Simulation summary

Q: What does PBEsol give for vacancy-compensated Sc-doped Pca2₁ Hf<sub>0.5</sub>Zr<sub>0.5</sub>O<sub>2</sub>, Sc on 12.5% of cation sites and vacancies on 3.12% of O sites (Hf<sub>14</sub>Zr<sub>14</sub>Sc<sub>4</sub>O<sub>62</sub> SQS (one configuration), (111) film, in-plane strain +2% biaxial, single domain, long axis labelled 1, polarization axis labelled 3 with its sense taken from the fluorite parent) (remark: not checked against measurements; the polar phase is strongly distorted; functionals disagree widely)?
A: The piezoelectric constant d33,f of a clamped film (along its normal) is 8.03 pm/V.